C7H8BBrO3 (space group P-1, No. 2) by HSE06 → computed Eg (direct) 4.27 eV, computed band gap with SOC 4.23 eV
Co2S3O12 (space group R-3c, No. 167) by r2SCAN+U → computed Eg (direct) 0.99 eV